LAK run on ordered Sn₀.₄Ge₀.₂Si₀.₄ in Imm2, +2.4% axial strain in the [100] direction finished: strain energy = 5.078 meV/atom, uniaxial stress (tension positive) = 2.458 GPa